## rhombohedral Ge3Li9Mn4O16 in R3
r2SCAN meta-GGA results
volume: 8.7 Å³/atom

## chalcopyrite manganese germanium diarsenide
r2SCAN meta-GGA results
largest atomic moment: 4.09 μB
magnetisation: 0.00 T
lead of parallel spins over the best other order: -127 meV per magnetic atom

## CaHfF6 in P-31c
HSE06 hybrid DFT results
net magnetic moment: 0.00 μB/atom

## triclinic C2LiMnO6 in P-1
r2SCAN+U results
remark: the magnetic order is undecided
largest atomic moment: 3.44 μB
magnetisation: 0.00 T
lead of parallel spins over the best other order: -7 meV per magnetic atom

## monoclinic F5PbSb in Cm
PBE0 results
energy above competing phases: 44 meV/atom

## rhombohedral Co3Fe6Sn7 in R-3m
DFT (PBE) results
largest atomic moment: 2.07 μB
magnetisation: 0.00 T
size of the spin polarisation at Fermi level: 0.0 %
lead of parallel spins over the best other order: -20 meV per magnetic atom

## tetragonal Au2Rb3 in P4/mbm
r2SCAN meta-GGA results
calculated band gap: 0.00 eV

## rhombohedral carbonyl sulphide in R3m
r2SCAN+rVV10 results
formation energy: -0.53 eV/atom

## monoclinic Au2Be2Cr3O12 in C2
DFT (PBE) results
net magnetic moment: 0.00 μB/atom

## cubic Br2Hg3Te2 in I213
r2SCAN+D3 results
density: 7.61 g/cm³
energy above competing phases: -54 meV/atom
measured: density 7.59 g/cm³ (cubic, calculated from X-ray cell)

## rhombohedral BC2N in R3m
HSE06 hybrid DFT results
calculated band gap: 5.12 eV
measured: BC2N (phase not stated): band gap 2.0 eV

## triclinic manganous acid in P1
r2SCAN+U results
largest atomic moment: 2.49 μB
magnetisation: 0.00 T
lead of parallel spins over the best other order: -5 meV per magnetic atom